DFT results

Q: What does scalar-relativistic r2SCAN give for an isolated neutral In–Lu atom pair (lowest-energy state found, with respect to the isolated atoms) (remark: not checked against measurements)?
A: The potential energy of interaction with the atoms 1.5 Å apart is 33.18 eV, the potential energy of interaction with the atoms 1.6 Å apart is 22.47 eV, the potential energy of interaction with the atoms 1.8 Å apart is 10.26 eV, the potential energy of interaction with the atoms 2 Å apart is 4.167 eV, the potential energy of interaction with the atoms 2.2 Å apart is 1.016 eV and the potential energy of interaction with the atoms 2.4 Å apart is -0.592 eV.

Q: What does scalar-relativistic CCSD(T) give for an isolated pair of neutral Ge and Ru atoms (lowest electronic state found, relative to the separate atoms) (remark: not checked against measurements)?
A: The potential energy of interaction with the atoms 1.5 Å apart is 11.82 eV, the potential energy of interaction with the atoms 1.6 Å apart is 5.769 eV, the potential energy of interaction with the atoms 1.8 Å apart is -0.824 eV and the potential energy of interaction with the atoms 2 Å apart is -3.036 eV.

Q: What does scalar-relativistic Hartree-Fock give for the O + O system (two neutral atoms in free space) (lowest-energy state found, with respect to the isolated atoms) (remark: not checked against measurements)?
A: The potential energy of interaction with the atoms 0.3 Å apart is 689.4 eV, the potential energy of interaction with the atoms 0.35 Å apart is 481.7 eV, the potential energy of interaction with the atoms 0.4 Å apart is 336.5 eV, the potential energy of interaction with the atoms 0.45 Å apart is 235.1 eV, the potential energy of interaction with the atoms 0.5 Å apart is 164.7 eV and the potential energy of interaction with the atoms 0.6 Å apart is 81.53 eV.

Task: estimate the scalar-relativistic ωB97M-V result for an isolated neutral Br–Pd atom pair (lowest-energy state found, with respect to the isolated atoms) (remark: not checked against measurements).
Answer: potential energy of interaction with the atoms 0.7 Å apart 773.8 eV, potential energy of interaction with the atoms 0.8 Å apart 478.0 eV, potential energy of interaction with the atoms 0.9 Å apart 295.3 eV, potential energy of interaction with the atoms 1 Å apart 181.0 eV, potential energy of interaction with the atoms 1.1 Å apart 111.7 eV and potential energy of interaction with the atoms 1.2 Å apart 69.77 eV

Q: What does scalar-relativistic PBE0 give for an isolated neutral Ga–Kr atom pair (lowest-energy state found, with respect to the isolated atoms) (remark: not checked against measurements)?
A: The potential energy of interaction with the atoms 1.2 Å apart is 58.08 eV, the potential energy of interaction with the atoms 1.3 Å apart is 39.64 eV, the potential energy of interaction with the atoms 1.4 Å apart is 27.23 eV, the potential energy of interaction with the atoms 1.5 Å apart is 18.82 eV, the potential energy of interaction with the atoms 1.6 Å apart is 13.10 eV and the potential energy of interaction with the atoms 1.8 Å apart is 6.493 eV.

Q: What does scalar-relativistic ωB97M-V give for an isolated pair of neutral Ar and Pd atoms (lowest electronic state found, relative to the separate atoms) (remark: not checked against measurements)?
A: The potential energy of interaction with the atoms 0.25 Å apart is 8761.4 eV, the potential energy of interaction with the atoms 0.3 Å apart is 5837.8 eV, the potential energy of interaction with the atoms 0.35 Å apart is 4014.7 eV, the potential energy of interaction with the atoms 0.4 Å apart is 2795.0 eV, the potential energy of interaction with the atoms 0.45 Å apart is 2010.1 eV and the potential energy of interaction with the atoms 0.5 Å apart is 1485.1 eV.

Task: estimate the scalar-relativistic Hartree-Fock result for an isolated pair of neutral Br and Sr atoms (lowest electronic state found, relative to the separate atoms) (remark: not checked against measurements).
Answer: potential energy of interaction with the atoms 2.2 Å apart -0.691 eV and potential energy of interaction with the atoms 2.4 Å apart -2.421 eV

Q: What does scalar-relativistic Hartree-Fock give for an isolated neutral Ga–Sn atom pair (lowest-energy state found, with respect to the isolated atoms) (remark: not checked against measurements)?
A: The potential energy of interaction with the atoms 0.7 Å apart is 734.0 eV, the potential energy of interaction with the atoms 0.8 Å apart is 455.5 eV, the potential energy of interaction with the atoms 0.9 Å apart is 284.7 eV, the potential energy of interaction with the atoms 1 Å apart is 175.9 eV, the potential energy of interaction with the atoms 1.1 Å apart is 110.0 eV and the potential energy of interaction with the atoms 1.2 Å apart is 70.08 eV.

Q: What does scalar-relativistic PBE0 give for an isolated neutral S–Ni atom pair (lowest-energy state found, with respect to the isolated atoms) (remark: not checked against measurements)?
A: The potential energy of interaction with the atoms 1.8 Å apart is -3.140 eV.

Task: estimate the scalar-relativistic MP2 result for an isolated neutral K–As atom pair (lowest-energy state found, with respect to the isolated atoms) (remark: not checked against measurements).
Answer: potential energy of interaction with the atoms 0.4 Å apart 2247.5 eV, potential energy of interaction with the atoms 0.45 Å apart 1648.1 eV, potential energy of interaction with the atoms 0.5 Å apart 1188.6 eV, potential energy of interaction with the atoms 0.6 Å apart 652.1 eV, potential energy of interaction with the atoms 0.7 Å apart 393.2 eV and potential energy of interaction with the atoms 0.8 Å apart 254.6 eV

Task: estimate the scalar-relativistic ωB97M-V result for an isolated neutral Rb–Sn atom pair (lowest-energy state found, with respect to the isolated atoms) (remark: not checked against measurements).
Answer: potential energy of interaction with the atoms 2.2 Å apart 2.944 eV, potential energy of interaction with the atoms 2.4 Å apart 1.271 eV, potential energy of interaction with the atoms 2.6 Å apart -0.031 eV and potential energy of interaction with the atoms 2.8 Å apart -0.775 eV

Q: What does scalar-relativistic MP2 give for an isolated neutral V–Lu atom pair (lowest-energy state found, with respect to the isolated atoms) (remark: not checked against measurements)?
A: The potential energy of interaction with the atoms 0.35 Å apart is 6066.0 eV, the potential energy of interaction with the atoms 0.4 Å apart is 4119.5 eV, the potential energy of interaction with the atoms 0.45 Å apart is 2850.9 eV, the potential energy of interaction with the atoms 0.5 Å apart is 2024.5 eV, the potential energy of interaction with the atoms 0.6 Å apart is 1090.0 eV and the potential energy of interaction with the atoms 0.7 Å apart is 613.3 eV.

Q: What does scalar-relativistic CCSD(T) give for an isolated neutral Br–Ba atom pair (lowest-energy state found, with respect to the isolated atoms) (remark: not checked against measurements; less sure, as one determinant describes the pair poorly)?
A: The potential energy of interaction with the atoms 0.7 Å apart is 962.8 eV and the potential energy of interaction with the atoms 1.4 Å apart is 58.87 eV.

Task: estimate the scalar-relativistic r2SCAN result for an isolated pair of neutral K and Lu atoms (lowest electronic state found, relative to the separate atoms) (remark: not checked against measurements).
Answer: potential energy of interaction with the atoms 0.7 Å apart 573.1 eV, potential energy of interaction with the atoms 0.8 Å apart 349.0 eV, potential energy of interaction with the atoms 0.9 Å apart 217.4 eV, potential energy of interaction with the atoms 1 Å apart 140.3 eV, potential energy of interaction with the atoms 1.1 Å apart 92.41 eV and potential energy of interaction with the atoms 1.2 Å apart 62.40 eV

Task: estimate the scalar-relativistic r2SCAN result for an isolated neutral As–Se atom pair (lowest-energy state found, with respect to the isolated atoms) (remark: not checked against measurements).
Answer: potential energy of interaction with the atoms 0.25 Å apart 11342.3 eV, potential energy of interaction with the atoms 0.3 Å apart 7350.1 eV, potential energy of interaction with the atoms 0.35 Å apart 4889.1 eV, potential energy of interaction with the atoms 0.4 Å apart 3414.0 eV, potential energy of interaction with the atoms 0.45 Å apart 2441.9 eV and potential energy of interaction with the atoms 0.5 Å apart 1777.5 eV

Task: estimate the scalar-relativistic r2SCAN result for an isolated neutral V–Rb atom pair (lowest-energy state found, with respect to the isolated atoms) (remark: not checked against measurements; r2SCAN's free V atom has a configuration that isn't the lowest in CCSD(T)).
Answer: potential energy of interaction with the atoms 0.9 Å apart 197.0 eV, potential energy of interaction with the atoms 1 Å apart 126.9 eV, potential energy of interaction with the atoms 1.1 Å apart 83.44 eV, potential energy of interaction with the atoms 1.2 Å apart 55.06 eV, potential energy of interaction with the atoms 1.3 Å apart 36.82 eV and potential energy of interaction with the atoms 1.4 Å apart 24.73 eV